Relaxed structures from a DFT study of these cases:
- trihydrido(trimethylamine)aluminium adsorbed on a full inhibitor layer of aniline (bound by aniline → C6H6N* + ½ H2; 4.5 per nm²) on bare TiN(100)
- the reaction [C6H5N]H* + AlH3(NMe3) → [C6H5N]AlH2(NMe3)* + H2 (AlH3(NMe3) = trihydrido(trimethylamine)aluminium) at a full inhibitor layer of aniline (bound by aniline → C6H6N* + ½ H2; 4.5 per nm²) on bare TiN(100)
- the reaction AlH3(NMe3) → AlH3* + NMe3* (AlH3(NMe3) = trihydrido(trimethylamine)aluminium) at a full inhibitor layer of aniline (bound by aniline → C6H6N* + ½ H2; 4.5 per nm²) on bare TiN(100)
- trihydrido(trimethylamine)aluminium adsorbed on a full inhibitor layer of aniline (bound by aniline → C6H6N* + ½ H2; 4.5 per nm²), less one molecule per cell, on bare TiN(100)
- the reaction [C6H5N]H* + AlH3(NMe3) → [C6H5N]AlH2(NMe3)* + H2 (AlH3(NMe3) = trihydrido(trimethylamine)aluminium) at a full inhibitor layer of aniline (bound by aniline → C6H6N* + ½ H2; 4.5 per nm²), less one molecule per cell, on bare TiN(100)

They can include metastable forms and reference structures, such as a clean host or a free molecule. Learned potentials proposed many of the starting structures, and made any amorphous part.

A slab (AlC51H60N89Ti80), relaxed in r2SCAN+rVV10 with the first 80 atoms held:
281
Lattice="13.3585 0 0 0 13.3585 0 0 0 30" pbc="T T F"
N 0 0 6
N 6.679 0 6
Ti 4.676 0.668 6
Ti 11.355 0.668 6
N 2.672 1.336 6
N 9.351 1.336 6
Ti 0.668 2.004 6
Ti 7.347 2.004 6
N 5.343 2.672 6
N 12.023 2.672 6
Ti 3.34 3.34 6
Ti 10.019 3.34 6
N 1.336 4.008 6
N 8.015 4.008 6
Ti 6.011 4.676 6
Ti 12.691 4.676 6
N 4.008 5.343 6
N 10.687 5.343 6
Ti 2.004 6.011 6
Ti 8.683 6.011 6
N 0 6.679 6
N 6.679 6.679 6
Ti 4.676 7.347 6
Ti 11.355 7.347 6
N 2.672 8.015 6
N 9.351 8.015 6
Ti 0.668 8.683 6
Ti 7.347 8.683 6
N 5.343 9.351 6
N 12.023 9.351 6
Ti 3.34 10.019 6
Ti 10.019 10.019 6
N 1.336 10.687 6
N 8.015 10.687 6
Ti 6.011 11.355 6
Ti 12.691 11.355 6
N 4.008 12.023 6
N 10.687 12.023 6
Ti 2.004 12.691 6
Ti 8.683 12.691 6
Ti 0 0 8.112
Ti 6.679 0 8.112
N 4.676 0.668 8.112
N 11.355 0.668 8.112
Ti 2.672 1.336 8.112
Ti 9.351 1.336 8.112
N 0.668 2.004 8.112
N 7.347 2.004 8.112
Ti 5.343 2.672 8.112
Ti 12.023 2.672 8.112
N 3.34 3.34 8.112
N 10.019 3.34 8.112
Ti 1.336 4.008 8.112
Ti 8.015 4.008 8.112
N 6.011 4.676 8.112
N 12.691 4.676 8.112
Ti 4.008 5.343 8.112
Ti 10.687 5.343 8.112
N 2.004 6.011 8.112
N 8.683 6.011 8.112
Ti 0 6.679 8.112
Ti 6.679 6.679 8.112
N 4.676 7.347 8.112
N 11.355 7.347 8.112
Ti 2.672 8.015 8.112
Ti 9.351 8.015 8.112
N 0.668 8.683 8.112
N 7.347 8.683 8.112
Ti 5.343 9.351 8.112
Ti 12.023 9.351 8.112
N 3.34 10.019 8.112
N 10.019 10.019 8.112
Ti 1.336 10.687 8.112
Ti 8.015 10.687 8.112
N 6.011 11.355 8.112
N 12.691 11.355 8.112
Ti 4.008 12.023 8.112
Ti 10.687 12.023 8.112
N 2.004 12.691 8.112
N 8.683 12.691 8.112
Ti 4.694 0.65 10.212
Ti 11.376 0.671 10.229
N 2.669 1.331 10.227
N 9.355 1.337 10.242
Ti 0.648 2.009 10.234
Ti 7.343 2.008 10.223
N 5.331 2.678 10.241
Ti 3.306 3.358 10.217
Ti 6.055 4.685 10.249
N 4.007 5.342 10.246
N 10.692 5.35 10.222
Ti 1.959 6.004 10.237
Ti 8.649 5.99 10.244
Ti 4.705 7.324 10.217
Ti 11.392 7.314 10.233
N 2.683 8.007 10.241
N 9.363 8.005 10.245
Ti 0.678 8.693 10.217
Ti 7.352 8.68 10.232
N 5.34 9.355 10.239
N 12.021 9.356 10.231
Ti 3.316 10.032 10.217
Ti 9.995 10.031 10.211
N 1.341 10.685 10.244
Ti 6.058 11.362 10.224
Ti 12.736 11.373 10.217
N 4.007 12.02 10.241
N 10.687 12.027 10.242
Ti 1.957 12.683 10.21
Ti 8.64 12.68 10.209
N 6.673 0.005 10.25
N 13.35 0.01 10.256
N 12.012 2.683 10.251
Ti 10.009 3.38 10.258
N 1.334 4.003 10.265
N 8.016 3.999 10.277
Ti 12.72 4.673 10.258
N 0.006 6.685 10.273
N 6.682 6.682 10.264
N 8.021 10.678 10.252
Ti 2.646 1.332 12.212
Ti 9.32 1.307 12.218
Ti 5.326 2.656 12.219
Ti 3.996 5.354 12.24
Ti 2.683 8.039 12.226
Ti 9.345 8.039 12.223
Ti 5.361 9.343 12.224
Ti 12.041 9.353 12.203
Ti 3.993 12.021 12.222
Ti 10.683 12.022 12.226
N 4.627 0.665 12.299
N 11.313 0.659 12.329
N 0.662 1.989 12.332
N 7.315 1.98 12.312
Ti 12.03 2.64 12.314
N 3.353 3.33 12.328
N 10.03 3.358 12.342
N 12.711 4.683 12.337
Ti 10.694 5.404 12.276
N 8.682 6.014 12.344
N 4.648 7.348 12.308
N 0.692 8.712 12.285
N 7.366 8.697 12.33
N 3.366 10.011 12.332
N 10.052 10.005 12.323
N 6.006 11.352 12.33
N 12.684 11.357 12.339
N 2.013 12.701 12.298
N 8.688 12.698 12.316
N 6.02 4.657 12.413
N 2.013 6.022 12.39
N 11.351 7.376 12.352
Ti 1.358 3.978 12.528
Ti 6.661 6.673 12.513
Ti 1.374 10.68 12.532
Ti 8.076 10.683 12.513
Ti 6.641 13.326 12.495
Ti 13.318 13.336 12.506
Ti 0.068 6.688 12.566
Ti 7.976 3.928 12.675
H 10.661 5.256 14.127
H 3.088 1.692 14.271
H 11.593 2.702 14.26
H 12.36 7.53 14.41
N 6.465 0.091 14.457
N 13.27 0.12 14.486
N 8.438 3.429 14.523
Al 10.274 3.694 14.475
N 1.418 3.833 14.517
N 6.528 7.067 14.464
N 13.262 7.063 14.517
N 1.493 10.829 14.46
N 8.273 10.83 14.483
H 4.652 5.128 14.581
H 5.641 10.877 14.578
H 0.492 0.916 14.745
H 7.188 7.793 14.731
H 9.511 8.422 14.701
H 2.919 8.55 14.651
H 11.691 11.286 14.676
H 1.054 11.725 14.68
H 7.935 11.762 14.718
H 6.757 1.019 14.755
H 0.917 4.616 14.924
C 2.629 1.839 15.245
H 8.57 5.703 15.209
H 9.396 1.109 15.443
C 1.842 2.981 15.5
H 12.503 4.85 15.512
C 4.911 5.591 15.531
C 5.583 11.421 15.51
C 5.942 12.779 15.543
C 5.899 6.594 15.578
C 9.226 8.9 15.638
C 2.729 9.071 15.59
C 8.6 10.162 15.628
C 2.012 10.273 15.598
C 11.886 11.805 15.611
C 12.687 12.96 15.618
C 8.082 2.81 15.721
H 8.801 6.249 15.656
C 0.229 7.191 15.849
H 1.939 5.88 15.89
H 3.52 0.047 15.987
H 11.278 5.984 16.048
C 8.735 1.627 16.14
C 2.979 0.946 16.247
H 12.396 2.578 16.205
H 12.118 8.717 16.184
H 6.668 4.29 16.338
C 11.815 5.083 16.32
N 10.865 3.977 16.487
C 1.222 6.433 16.484
C 7.186 3.392 16.633
H 3.647 4.264 16.624
H 5.142 9.682 16.642
C 4.363 5.07 16.693
H 3.698 7.564 16.734
C 12.82 8.046 16.665
C 5.311 10.745 16.684
C 5.83 0.083 16.775
H 5.984 1.15 16.79
H 10.063 7.324 16.821
C 9.547 8.272 16.836
C 3.169 8.503 16.77
H 10.871 10.343 16.778
C 1.805 10.898 16.845
C 11.437 11.258 16.803
C 12.97 0.174 16.873
H 0.256 1.037 16.902
C 11.641 2.812 16.948
C 1.517 3.202 16.86
C 6.264 7.072 16.859
H 7.003 7.862 16.926
C 8.324 10.741 16.89
H 7.869 11.723 16.916
H 1.266 11.835 16.873
H 10.991 1.957 17.086
H 0.933 4.075 17.109
H 9.251 5.123 17.262
H 12.359 5.248 17.253
C 8.606 1.143 17.435
C 2.662 1.203 17.574
C 9.958 4.368 17.591
H 9.164 0.258 17.725
C 1.951 2.362 17.869
C 7.053 2.9 17.926
H 12.137 3.05 17.895
C 4.76 5.533 17.943
C 1.295 6.388 17.868
C 5.287 11.397 17.911
C 5.516 12.765 17.94
H 9.424 3.5 17.952
C 5.716 6.544 18.012
C 12.912 8.017 18.041
C 2.923 9.109 17.994
C 2.243 10.32 18.018
C 11.719 11.843 18.031
C 9.233 8.844 18.062
C 8.61 10.09 18.072
C 12.491 12.999 18.053
H 2.956 0.505 18.347
H 2.061 5.775 18.329
C 7.792 1.802 18.352
H 10.57 4.773 18.405
H 6.384 3.409 18.609
H 12.287 8.683 18.626
C 0.442 7.141 18.663
H 4.338 5.103 18.844
H 5.081 10.843 18.817
H 1.689 2.597 18.896
H 3.26 8.636 18.909
H 11.351 11.394 18.946
H 5.464 13.316 18.873
H 12.748 0.117 18.994
H 6.039 6.93 18.973
H 9.479 8.33 18.984
H 8.355 10.569 19.01
H 2.043 10.82 18.96
H 7.705 1.435 19.367
H 0.514 7.1 19.743

A slab (AlC51H58N89Ti80), relaxed in r2SCAN+rVV10 with the first 80 atoms held:
279
Lattice="13.3585 0 0 0 13.3585 0 0 0 30" pbc="T T F"
N 0 0 6
N 6.679 0 6
Ti 4.676 0.668 6
Ti 11.355 0.668 6
N 2.672 1.336 6
N 9.351 1.336 6
Ti 0.668 2.004 6
Ti 7.347 2.004 6
N 5.343 2.672 6
N 12.023 2.672 6
Ti 3.34 3.34 6
Ti 10.019 3.34 6
N 1.336 4.008 6
N 8.015 4.008 6
Ti 6.011 4.676 6
Ti 12.691 4.676 6
N 4.008 5.343 6
N 10.687 5.343 6
Ti 2.004 6.011 6
Ti 8.683 6.011 6
N 0 6.679 6
N 6.679 6.679 6
Ti 4.676 7.347 6
Ti 11.355 7.347 6
N 2.672 8.015 6
N 9.351 8.015 6
Ti 0.668 8.683 6
Ti 7.347 8.683 6
N 5.343 9.351 6
N 12.023 9.351 6
Ti 3.34 10.019 6
Ti 10.019 10.019 6
N 1.336 10.687 6
N 8.015 10.687 6
Ti 6.011 11.355 6
Ti 12.691 11.355 6
N 4.008 12.023 6
N 10.687 12.023 6
Ti 2.004 12.691 6
Ti 8.683 12.691 6
Ti 0 0 8.112
Ti 6.679 0 8.112
N 4.676 0.668 8.112
N 11.355 0.668 8.112
Ti 2.672 1.336 8.112
Ti 9.351 1.336 8.112
N 0.668 2.004 8.112
N 7.347 2.004 8.112
Ti 5.343 2.672 8.112
Ti 12.023 2.672 8.112
N 3.34 3.34 8.112
N 10.019 3.34 8.112
Ti 1.336 4.008 8.112
Ti 8.015 4.008 8.112
N 6.011 4.676 8.112
N 12.691 4.676 8.112
Ti 4.008 5.343 8.112
Ti 10.687 5.343 8.112
N 2.004 6.011 8.112
N 8.683 6.011 8.112
Ti 0 6.679 8.112
Ti 6.679 6.679 8.112
N 4.676 7.347 8.112
N 11.355 7.347 8.112
Ti 2.672 8.015 8.112
Ti 9.351 8.015 8.112
N 0.668 8.683 8.112
N 7.347 8.683 8.112
Ti 5.343 9.351 8.112
Ti 12.023 9.351 8.112
N 3.34 10.019 8.112
N 10.019 10.019 8.112
Ti 1.336 10.687 8.112
Ti 8.015 10.687 8.112
N 6.011 11.355 8.112
N 12.691 11.355 8.112
Ti 4.008 12.023 8.112
Ti 10.687 12.023 8.112
N 2.004 12.691 8.112
N 8.683 12.691 8.112
Ti 4.695 0.65 10.212
Ti 11.376 0.673 10.229
N 2.668 1.331 10.228
N 9.355 1.337 10.242
Ti 0.647 2.009 10.236
Ti 7.343 2.008 10.225
N 5.331 2.678 10.24
Ti 3.305 3.358 10.218
Ti 6.055 4.684 10.244
N 4.007 5.342 10.247
N 10.691 5.35 10.224
Ti 1.959 6.005 10.237
Ti 8.65 5.991 10.242
Ti 4.706 7.324 10.222
Ti 11.391 7.314 10.234
N 2.685 8.006 10.242
N 9.363 8.006 10.239
Ti 0.679 8.692 10.218
Ti 7.351 8.678 10.233
N 5.34 9.354 10.239
N 12.021 9.356 10.228
Ti 3.316 10.031 10.217
Ti 9.995 10.031 10.207
N 1.342 10.685 10.243
N 8.02 10.678 10.249
Ti 6.057 11.363 10.223
Ti 12.736 11.374 10.215
N 4.006 12.021 10.24
N 10.687 12.028 10.241
Ti 1.958 12.684 10.209
Ti 8.638 12.682 10.209
N 6.673 0.005 10.251
N 13.35 0.011 10.256
N 12.011 2.684 10.256
Ti 10.008 3.381 10.263
N 1.333 4.003 10.265
N 8.016 3.998 10.274
Ti 12.719 4.674 10.261
N 0.006 6.685 10.273
N 6.683 6.682 10.262
Ti 2.643 1.332 12.216
Ti 9.317 1.302 12.218
Ti 5.325 2.654 12.217
Ti 3.998 5.356 12.242
Ti 2.684 8.04 12.229
Ti 9.341 8.046 12.219
Ti 5.363 9.341 12.223
Ti 12.041 9.353 12.198
Ti 3.991 12.021 12.22
Ti 10.684 12.021 12.225
N 4.628 0.666 12.3
N 11.311 0.66 12.329
N 0.66 1.989 12.335
N 7.314 1.978 12.322
Ti 12.031 2.641 12.32
N 3.354 3.33 12.326
N 12.708 4.687 12.343
Ti 10.689 5.413 12.28
N 8.683 6.017 12.334
N 4.658 7.348 12.326
N 0.692 8.713 12.285
N 7.364 8.695 12.335
N 3.366 10.011 12.331
N 10.054 10.007 12.312
N 6.005 11.352 12.324
N 12.684 11.357 12.333
N 2.011 12.701 12.299
N 8.686 12.699 12.319
N 10.027 3.36 12.354
N 6.021 4.653 12.401
N 2.014 6.023 12.389
N 11.354 7.38 12.353
Ti 1.359 3.98 12.522
Ti 6.671 6.662 12.52
Ti 1.374 10.68 12.532
Ti 8.076 10.69 12.493
Ti 6.636 13.319 12.51
Ti 13.318 13.335 12.502
Ti 0.069 6.689 12.572
Ti 7.97 3.928 12.691
H 10.587 5.284 14.141
H 3.13 1.733 14.251
H 11.592 2.71 14.285
H 12.41 7.587 14.418
N 6.434 0.026 14.47
N 13.251 0.099 14.485
N 8.411 3.45 14.53
Al 10.255 3.696 14.464
N 1.42 3.83 14.509
N 6.616 6.937 14.487
N 13.286 7.072 14.526
H 9.545 8.422 14.483
N 1.491 10.832 14.459
N 8.29 10.819 14.467
H 4.661 5.069 14.563
H 2.92 8.558 14.648
H 5.682 10.785 14.553
H 11.72 11.229 14.625
H 1.056 11.731 14.677
H 0.452 0.904 14.76
H 6.694 0.958 14.788
H 7.31 7.623 14.776
H 7.963 11.738 14.759
H 0.922 4.611 14.922
C 2.629 1.83 15.211
H 9.406 1.105 15.371
C 1.821 2.955 15.48
H 12.555 4.705 15.545
C 4.913 5.528 15.517
C 9.232 8.803 15.453
C 5.609 11.312 15.493
C 5.933 12.678 15.546
C 5.938 6.491 15.584
C 2.716 9.067 15.589
C 8.61 10.063 15.553
C 1.996 10.267 15.6
C 11.866 11.755 15.565
C 12.639 12.93 15.596
C 8.052 2.769 15.691
H 3.531 0.032 15.926
H 1.944 5.841 15.892
H 11.393 5.963 15.906
C 0.247 7.169 15.862
C 8.726 1.588 16.075
C 2.967 0.913 16.195
H 12.156 8.71 16.215
H 6.591 4.187 16.338
C 11.835 5.052 16.282
H 12.256 2.537 16.424
N 10.799 4.027 16.459
C 1.227 6.388 16.491
H 10.048 7.113 16.454
C 7.131 3.296 16.612
H 3.592 4.235 16.584
C 9.558 8.065 16.579
H 5.215 9.542 16.596
C 4.33 5.02 16.669
H 3.685 7.555 16.73
C 12.845 8.021 16.689
H 10.855 10.264 16.699
C 5.353 10.61 16.656
C 11.394 11.195 16.742
H 5.935 1.028 16.821
C 1.465 3.138 16.838
C 3.147 8.49 16.769
C 1.777 10.885 16.848
C 5.805 13.316 16.789
C 12.863 0.152 16.859
H 0.136 1.024 16.908
H 9.084 5.213 16.854
C 6.283 6.965 16.873
C 8.343 10.527 16.864
H 1.235 11.821 16.879
H 7.04 7.734 16.955
H 7.894 11.506 16.982
C 11.478 2.883 17.095
H 0.871 4 17.1
H 12.326 5.248 17.238
H 10.78 2.079 17.286
C 8.613 1.072 17.36
C 9.789 4.579 17.39
C 2.618 1.131 17.522
H 9.189 0.191 17.627
C 1.89 2.275 17.832
C 7.025 2.783 17.898
H 9.25 3.769 17.865
C 4.72 5.464 17.927
C 1.29 6.318 17.874
C 9.268 8.53 17.855
C 5.31 11.242 17.892
C 5.505 12.615 17.942
H 11.939 3.204 18.036
C 5.698 6.453 18.014
C 2.887 9.087 17.994
C 8.65 9.774 17.98
C 2.205 10.298 18.021
C 11.619 11.788 17.978
C 12.358 12.965 18.023
C 12.928 7.967 18.065
H 10.3 5.17 18.158
H 2.905 0.416 18.282
C 7.801 1.699 18.299
H 2.043 5.686 18.329
H 6.346 3.261 18.595
C 0.442 7.069 18.678
H 9.519 7.938 18.726
H 12.309 8.632 18.657
H 4.273 5.041 18.819
H 5.115 10.67 18.79
H 1.606 2.48 18.86
H 3.216 8.609 18.909
H 11.233 11.33 18.881
H 5.437 13.15 18.884
H 12.572 0.089 18.972
H 6.011 6.831 18.982
H 8.411 10.17 18.961
H 1.996 10.789 18.966
H 7.733 1.312 19.308
H 0.507 7.008 19.757

A slab (AlC45H54N88Ti80), relaxed in r2SCAN+rVV10 with the first 80 atoms held:
268
Lattice="13.3585 0 0 0 13.3585 0 0 0 30" pbc="T T F"
N 0 0 6
N 6.679 0 6
Ti 4.676 0.668 6
Ti 11.355 0.668 6
N 2.672 1.336 6
N 9.351 1.336 6
Ti 0.668 2.004 6
Ti 7.347 2.004 6
N 5.343 2.672 6
N 12.023 2.672 6
Ti 3.34 3.34 6
Ti 10.019 3.34 6
N 1.336 4.008 6
N 8.015 4.008 6
Ti 6.011 4.676 6
Ti 12.691 4.676 6
N 4.008 5.343 6
N 10.687 5.343 6
Ti 2.004 6.011 6
Ti 8.683 6.011 6
N 0 6.679 6
N 6.679 6.679 6
Ti 4.676 7.347 6
Ti 11.355 7.347 6
N 2.672 8.015 6
N 9.351 8.015 6
Ti 0.668 8.683 6
Ti 7.347 8.683 6
N 5.343 9.351 6
N 12.023 9.351 6
Ti 3.34 10.019 6
Ti 10.019 10.019 6
N 1.336 10.687 6
N 8.015 10.687 6
Ti 6.011 11.355 6
Ti 12.691 11.355 6
N 4.008 12.023 6
N 10.687 12.023 6
Ti 2.004 12.691 6
Ti 8.683 12.691 6
Ti 0 0 8.112
Ti 6.679 0 8.112
N 4.676 0.668 8.112
N 11.355 0.668 8.112
Ti 2.672 1.336 8.112
Ti 9.351 1.336 8.112
N 0.668 2.004 8.112
N 7.347 2.004 8.112
Ti 5.343 2.672 8.112
Ti 12.023 2.672 8.112
N 3.34 3.34 8.112
N 10.019 3.34 8.112
Ti 1.336 4.008 8.112
Ti 8.015 4.008 8.112
N 6.011 4.676 8.112
N 12.691 4.676 8.112
Ti 4.008 5.343 8.112
Ti 10.687 5.343 8.112
N 2.004 6.011 8.112
N 8.683 6.011 8.112
Ti 0 6.679 8.112
Ti 6.679 6.679 8.112
N 4.676 7.347 8.112
N 11.355 7.347 8.112
Ti 2.672 8.015 8.112
Ti 9.351 8.015 8.112
N 0.668 8.683 8.112
N 7.347 8.683 8.112
Ti 5.343 9.351 8.112
Ti 12.023 9.351 8.112
N 3.34 10.019 8.112
N 10.019 10.019 8.112
Ti 1.336 10.687 8.112
Ti 8.015 10.687 8.112
N 6.011 11.355 8.112
N 12.691 11.355 8.112
Ti 4.008 12.023 8.112
Ti 10.687 12.023 8.112
N 2.004 12.691 8.112
N 8.683 12.691 8.112
N 13.355 0.007 10.241
Ti 4.686 0.657 10.229
Ti 11.343 0.666 10.233
N 2.678 1.332 10.249
N 9.35 1.332 10.238
Ti 0.688 2.027 10.214
Ti 7.358 1.991 10.236
N 5.342 2.678 10.242
N 12.019 2.679 10.24
Ti 3.316 3.346 10.231
Ti 9.988 3.357 10.224
Ti 6.055 4.691 10.231
Ti 12.726 4.688 10.222
N 4.009 5.345 10.249
N 10.688 5.344 10.245
Ti 1.966 6.012 10.231
Ti 8.648 6.005 10.221
Ti 4.7 7.337 10.227
Ti 11.389 7.33 10.223
N 2.681 8.008 10.249
N 9.36 8.01 10.237
Ti 0.677 8.675 10.225
Ti 7.348 8.678 10.23
N 5.338 9.359 10.241
N 12.016 9.352 10.238
Ti 3.307 10.03 10.234
Ti 9.982 10.039 10.219
Ti 12.729 11.339 10.215
Ti 6.055 11.366 10.235
N 4.014 12.02 10.249
N 10.687 12.024 10.243
Ti 1.994 12.685 10.226
Ti 8.643 12.686 10.221
N 6.672 0.005 10.261
N 1.339 4.013 10.257
N 8.016 4 10.257
N 0.002 6.683 10.257
N 6.68 6.685 10.261
N 1.337 10.683 10.253
N 8.015 10.682 10.253
Ti 5.352 2.66 12.222
Ti 12.037 2.659 12.221
Ti 4.012 5.353 12.24
Ti 9.352 8.024 12.212
Ti 5.36 9.343 12.224
Ti 12.036 9.357 12.224
Ti 3.987 12.029 12.248
Ti 10.688 12.031 12.228
Ti 13.351 13.352 12.231
N 4.646 0.67 12.333
Ti 2.649 1.35 12.285
Ti 9.347 1.334 12.256
N 0.655 1.993 12.293
N 7.343 1.989 12.317
N 3.362 3.347 12.348
N 10.038 3.342 12.319
N 6.016 4.68 12.346
N 12.672 4.673 12.322
Ti 10.692 5.336 12.251
N 8.706 6.017 12.326
N 4.661 7.352 12.343
N 11.347 7.365 12.326
Ti 2.661 8.023 12.257
N 0.668 8.672 12.302
N 7.359 8.683 12.326
N 10.035 10.019 12.336
N 6.012 11.353 12.344
N 12.674 11.367 12.346
N 1.999 12.694 12.339
N 8.694 12.7 12.319
N 11.359 0.669 12.386
N 2.016 6.019 12.357
N 3.35 10.026 12.352
Ti 1.369 4.023 12.483
Ti 8.038 3.999 12.505
Ti 6.672 6.673 12.515
Ti 13.326 6.684 12.53
Ti 1.339 10.686 12.5
Ti 6.651 13.341 12.52
Ti 8.057 10.676 12.552
H 9.98 2.003 14.21
H 10.602 6.354 14.299
H 3.196 8.871 14.391
N 6.509 0.112 14.505
N 1.234 3.816 14.474
N 8.026 3.838 14.479
H 4.979 4.81 14.498
N 13.269 6.622 14.506
N 6.713 6.856 14.502
N 1.117 10.546 14.465
N 8.123 10.769 14.503
H 3.177 2.01 14.589
H 10.016 8.848 14.645
H 5.302 11.079 14.658
H 7.571 11.596 14.744
H 7.014 0.939 14.818
H 0.511 4.44 14.823
H 7.328 7.61 14.8
H 0.397 11.171 14.814
H 7.426 4.537 14.909
H 0.814 6.839 14.926
C 2.214 1.66 14.965
C 9.365 1.902 15.101
C 1.153 2.593 15.076
C 11.033 5.944 15.209
C 2.53 8.731 15.242
C 8.437 2.924 15.407
C 1.456 9.628 15.418
H 2.935 13.052 15.422
C 2.103 0.381 15.502
C 5.168 5.243 15.476
C 12.41 6.125 15.456
C 5.101 11.737 15.498
C 5.683 13.021 15.516
C 6.093 6.303 15.594
C 9.722 9.28 15.599
C 8.744 10.293 15.633
H 10.382 0.131 15.732
C 13.35 2.181 15.765
H 12.527 2.883 15.879
C 9.691 0.915 16.023
H 9.113 5.462 15.992
H 3.74 7.185 16.088
C 10.171 5.508 16.206
C 2.892 7.837 16.244
C 0.946 13.349 16.166
C 13.258 0.904 16.296
H 3.811 3.911 16.445
C 4.533 4.71 16.59
C 0.746 9.55 16.637
H 3.993 10.252 16.569
C 4.39 11.259 16.593
H 0.89 12.366 16.619
C 5.443 0.462 16.653
H 5.857 1.462 16.68
C 7.951 2.96 16.734
C 12.873 5.785 16.747
H 11.127 8.098 16.699
H 12.357 0.623 16.831
C 10.364 8.863 16.759
H 13.242 10.195 16.782
C 6.369 6.775 16.898
C 8.417 10.835 16.896
H 7.654 11.605 16.949
H 7.27 3.758 17.018
H 0.567 5.91 16.974
H 7.084 7.584 17.019
C 9.159 0.94 17.304
C 2.203 7.802 17.449
C 10.645 5.194 17.472
C 1.121 8.664 17.63
C 8.316 1.995 17.655
C 12.006 5.34 17.73
C 4.202 12.046 17.722
C 4.729 13.335 17.734
H 2.155 1.665 17.926
H 1.829 3.419 17.932
C 4.804 5.2 17.862
H 9.405 0.164 18.018
C 5.733 6.233 18
C 10.037 9.419 17.99
C 9.052 10.402 18.046
H 9.963 4.865 18.245
H 2.49 7.105 18.227
C 2.275 2.594 18.489
H 4.592 0.612 18.602
H 3.336 2.793 18.639
H 0.553 8.627 18.553
H 3.66 11.656 18.575
H 7.914 2.05 18.661
H 4.303 4.808 18.738
H 12.407 5.134 18.716
H 10.535 9.08 18.891
H 13.093 2.946 18.987
H 5.955 6.625 18.986
H 8.773 10.838 19
H 0.066 1.209 19.152
C 0.183 2.188 19.627
H 1.182 5.279 19.75
N 1.618 2.492 19.81
H 2.171 0.461 20.054
C 2.25 1.411 20.593
H 13.05 2.192 20.599
H 3.299 1.655 20.755
Al 1.84 4.25 20.794
H 3.44 4.321 20.905
H 1.751 1.329 21.557
H 1.023 3.959 22.139
